When the Y(Al) defect in AlN (neutral defect, directionally averaged) is calculated with HSE06 (partly with r2SCAN force constants) + T-matrix and Boltzmann transport (remark: the same calculation in r2SCAN missed its lab check), the k_L (300 K, defect conc. 1e17 cm⁻³) is 338 W/mK, the κ_ph (T = 300 K, n_def = 1 × 10¹⁸ cm⁻³) is 323 W/mK, the lattice thermal conductivity at 300 K for a defect concentration of 1 × 10¹⁹ cm⁻³ is 258 W/mK, the lattice thermal conductivity at 300 K for a defect concentration of 1 × 10²⁰ cm⁻³ is 133 W/mK and the κ_lat(300 K) at a defect concentration of 1×10²¹ cm⁻³ is 41.9 W/mK.
We ran r2SCAN + T-matrix and Boltzmann transport on Sn on Al's site in alpha-Al2O3 (space group R-3c) (charge +1, no free-carrier scattering, 1e20 defects/cm³, averaged over directions) (remark: this method missed its lab check on dopants that give free carriers; the defect's scattering is probably a little low) and found that its lattice thermal conductivity at 300 K with a boundary scattering length of 20 nm is 11.1 W/mK, its lattice thermal conductivity at 300 K with a boundary scattering length of 100 nm is 17.0 W/mK and its lattice thermal conductivity at 300 K with a boundary scattering length of 1000 nm is 24.3 W/mK.